DFT results

Q: What does rev-vdW-DF2//r2SCAN+rVV10 give for the reaction N(surface) + 3/2 F2(g) → 3 F(surface) + 1/2 N2(g) on β-Si3N4(0001) precovered with 6.0 F/nm² and 6.0 NH/nm², with 4.0 N/nm² each then replaced by 3 F (in-plane supercell area: 1.50 nm2) (remark: not checked against measurements; a rebuilt layer, which a real surface needn't reach)?
A: The integral reaction energy at this coverage, averaged from zero coverage is -10.00 eV.

Task: estimate the r2SCAN result for Cr_Si in 3C-SiC (defect charge of +2).
Answer: isotropic on-site force constant of Cr 30.1 eV/Å²